At the r²SCAN level, Na2N3I (P4/mbm, tetragonal) shows a mean electron effective mass of 0.56 m_e.
At the r²SCAN level, rubidium potassium thallium chloride (Rb2KTlCl4) (P2/m, monoclinic) shows a mean electron effective mass of 0.67 m_e.
At the revTPSS level, ordered Sc0.4In0.4Al0.2N (R-3m, rhombohedral) shows a mean electron effective mass of 0.44 m_e.
At the DFT-LDA level, ordered Mg0.5Zn1.5GeO4 (Cm, monoclinic) shows a mean electron effective mass of 0.24 m_e.
According to GGA-PBEsol, potassium beryllium antimonide (KBeSb) (P6_3/mmc, hexagonal) has a mean electron effective mass of 0.46 m_e.
At the LAK level, ScInAl2N4 (C2/m) shows a mean electron effective mass of 0.63 m_e.
At the r2SCAN+SOC level, RbNaIn2Br4 (P2/m) (remark: doubtful) shows a mean electron effective mass of 0.43 m_e.
According to WC, Al3P2As (I-4m2, tetragonal) (remark: doubtful) has a mean electron effective mass of 0.32 m_e.
At the HSE level, SrGa2Se2Te2 (Cccm, orthorhombic) shows a mean electron effective mass of 0.33 m_e.
At the DFT-LDA level, hafnium zirconium nitride (Hf2ZrN4) (C2/m, monoclinic) shows a mean electron effective mass of 0.58 m_e.
At the r²SCAN level, scandium lead zirconium oxide (Sc2PbZrO6) (R3, rhombohedral) shows a mean electron effective mass of 1.33 m_e.
At the r2SCAN+D3(BJ) level, ordered Ba0.5Sr0.5ZrO3 (R3, rhombohedral) shows a mean electron effective mass of 0.54 m_e.